Simulation summary

r²SCAN gives ZrNi3P2 (space group C2/m) a unscreened plasma energy of free electrons of 2.44 eV, a least unscreened plasma energy over polarisations of 1.99 eV, a lowest plasmon of 20.40 eV, a sunlight absorbed by an opaque piece of 47 %, a daylight through a 10 nm film of 25 % and a width of hyperbolic range of 0.00 eV.